Formula  Symmetry  System  Theory  Remark  Result
uranium nickel antimonide UNiSb2  P4/nmm  -  PET-OMat-S (machine-learned potential)  not the ground state  mean atomic volume 21.6 Å3/atom
1T-tantalum(IV) sulfide  P-3m1  -  rev-vdW-DF2  -  elastic tensor component C13 12.88 GPa; elastic tensor component C33 52.33 GPa; elastic tensor component C44 18.17 GPa; ν_VRH 0.202
neptunium copper sulfide NpCuS2  P21/c  -  PBE0-1/3  -  total magnetic moment per atom 1.00 Bohr magnetons per atom
Al3B4N7  R3m  +0.5% strain applied along the [11-20] axis  LDA  -  calculated band-gap energy 3.05 eV